First-principles data

Q: What does ωB97X-D3(BJ) give for the NbI5 + SiH2Cl2 → NbHI4 + SiHCl2I ligand-exchange transition state in the gas phase (on the singlet potential energy surface)?
A: The Si-I distance (forming bond) is 2.60 angstrom and the MBO(Si···I) for the bond being formed is 0.76.